First-principles data

| compound | space group | method | remark | energy of mixing from Cu2Cd and Ag2Cd in the P63/mmc structure [meV/atom] |
|---|---|---|---|---|
| Cu7AgCd4 intermetallic | Amm2, No. 38 | DFT-PBE | doubtful: the cell and its end members may not have kept one structure | 14.36 |